DFT results

crystal  space group  case  method  remark  result
LaRhAgGa2  Cmme  Li_{Ag} defect, substituted fraction x = 1/6  HSE06  doubtful: it includes the strain energy of another functional's geometry  substitutional energy 0.06 eV
AgInSe2  P3m1  Te substituting for Se (next to 3 Ag and 1 In), 1 in 18  r2SCAN  -  density of states within about 0.4 eV of the Fermi energy 0.175 states/eV per atom
CuHg2InSe4  Cm  neutral V_{Cu} defect, cell size N_atoms = 32  OFR2  -  calculated HOMO-LUMO gap 0.000 eV
Te6As7P  Pm  -  rev-vdW-DF2  -  formation energy from the elements 0.04 eV per atom
AcRhH6  R-3m  Ni_{Rh} defect, substituted fraction x = 1/4  SevenNet-l3i5+D3(BJ) (machine-learned potential)  -  substitutional energy 0.50 eV
Ta3WTi2C6  P-1  neutral V_{Ti} defect, cell size N_atoms = 24  PBEsol  -  density of states within about 0.4 eV of the Fermi energy 0.286 states/eV per atom
Hf2BTe  R-3m  neutral B vacancy, 28-atom cell  r2SCAN  -  density of states within about 0.4 eV of the Fermi energy 0.379 states/eV per atom
(001) Zn2NI surface  Pnma  slab thickness = 11.8 Å  LDA  doubtful: it includes the strain energy of another functional's geometry  surface formation energy 0.82 J m-2
(11-20) Y4Ag2InGa surface  R-3m  slab thickness = 10.2 Å  LDA  -  WF 3.85 eV
(10-10) Nb2ZnAl3 surface  P6_3/mmc  slab thickness = 4.4 Å  HSE06  doubtful: it includes the strain energy of another functional's geometry  surface formation energy 2.08 J m-2
Sb6S4Te5  Cm  freestanding sheet, 1 ML  HSE06+D3(BJ)  -  calculated VBM–CBM gap 1.20 eV
Ti4CrCN4  R3m  Hf_{Ti} defect (site 2 of 4), substituted fraction x = 1/16  SevenNet-0 (machine-learned potential)  -  substitutional energy 0.05 eV
LaLu2TaO7  Cmcm  -  HISS  -  calculated widest band gap in the vicinity of the Fermi level 6.000 eV; calculated HOMO-LUMO gap 6.000 eV
(0001) Ag3Te surface  P6_3/mmc  slab thickness = 4.7 Å  mBEEF  -  conduction band minimum below the vacuum level 4.14 eV
Ba2InGa3  Fmmm  neutral V_{Ga} defect (site 2 of 2), cell size N_atoms = 24  PBEsol  -  density of states within about 0.4 eV of the Fermi energy 0.671 states/eV per atom
Mg12In3Ga  P4/mmm  Zn substituting for Mg (site 4 of 5), 1 in 48  HSE06  -  substitutional energy 0.17 eV
Ti2RhC  R-3m  neutral V_{Rh} defect, cell size N_atoms = 28  r2SCAN  -  average nearest-neighbor outward relaxation at the defect site 0.019 Å; max. displacement of host atoms 0.048 Å
Sr5Pd2Ag  Fmmm  -  MGGAC  -  density of states within about 0.4 eV of the Fermi energy 0.594 states/eV per atom
BaSrBi4O12  C2/m  -  SevenNet-l3i5 (machine-learned potential)  -  formation energy from the elements -1.37 eV per atom
Nb4Mn4Ni4Al3Ga  P-43m  -  r2SCAN-L  doubtful: it includes the strain energy of another functional's geometry  formation energy from the elements -0.26 eV per atom
Cd3ZnSe3Te  Pm  Au_{Zn} defect, substituted fraction x = 1/4  r2SCAN  -  unit cell dimension a 7.138 Å; unit-cell edge length b 4.300 Å; c 7.536 Å; mean dopant–neighbour distance over the 4 closest atoms 2.649 Å; relative variation of the volume per atom 0.575 %
Sc3Rh2Ag  P4/mmm  neutral V_{Rh} defect, 24-atom cell, chemical potentials of the pure elements  vdW-DF3-opt2  doubtful: it includes the strain energy of another functional's geometry  E_f 2.60 eV
Hf2Ti2Se5Te3  Pm  freestanding sheet, 2 ML  LDA  -  calculated VBM–CBM gap 0.00 eV
MgAs2  -  (001)-oriented slab, roughly 8 Å in thickness, outermost As sites occupied by Bi  optB88-vdW  -  ionization potential 4.27 eV
(100) Bi2S2Se surface  Immm  slab thickness = 12.2 Å  HISS  doubtful: the cells may differ in a second way, such as a distortion that only some of them made, so their differences needn't come from the stated change  calculated lowest direct band-gap energy E_dir 2.121 eV
Zr4FeNi  I422  Cu_{Ni} defect, substituted fraction x = 1/4  HISS  -  density of states within about 0.4 eV of the Fermi energy 0.651 states/eV per atom
orthorhombic mercury(II) oxide  -  Cd_{Hg} defect, substituted fraction x = 1/16  PET-OMat-S (machine-learned potential)  doubtful: it includes the strain energy of another functional's geometry  substitutional energy -1.12 eV
GeS2 (germanium(IV) sulfide)  P4_2/nmc  Co_{Ge} defect, substituted fraction x = 1/8  vdW-DF-cx  doubtful: the moment doesn't fit the electron count, so bands are partly filled on this k-mesh  net μ_spin per cell 3.224 μ_B; max. atomic spin moment m_s 1.831 μ_B
Mg3ZrIr4  Im-3m  neutral V_{Zr} defect, cell size N_atoms = 32  r2SCAN  doubtful: the average over energy may be far from the value at the Fermi level itself, and can even change the other way  density of states within about 0.4 eV of the Fermi energy 0.536 states/eV per atom
(11-20) KAgF6 surface  R-3m  slab thickness = 7.7 Å  SevenNet-l3i5+D3(BJ) (machine-learned potential)  -  surface formation energy 0.16 J m-2
Ta3Nb2TiC6  P-1  -  SG4  -  density of states within about 0.4 eV of the Fermi energy 0.337 states/eV per atom
PtTe  R-3m  Ge substituting for Te, 1 in 14  rVV10  -  density of states within about 0.4 eV of the Fermi energy 0.493 states/eV per atom